orthorhombic Cs$_{3}$Rb$_{3}$O$_{2}$Br$_{2}$ in Fmmm, #69 by HSEsol (remark: doubtful: it includes the strain energy of another functional's geometry) → alloy formation enthalpy from the Pm$\bar{3}$m parent compounds Rb$_{3}$OBr and Cs$_{3}$OBr 2.461 meV atom⁻¹
tetragonal Cs$_{5}$RbO$_{2}$Br$_{2}$ in I4/mmm, #139 by GGA-PBE (remark: doubtful: the cell and its end members may not have kept one structure) → alloy formation enthalpy from the Pm$\bar{3}$m parent compounds Rb$_{3}$OBr and Cs$_{3}$OBr 0.829 meV atom⁻¹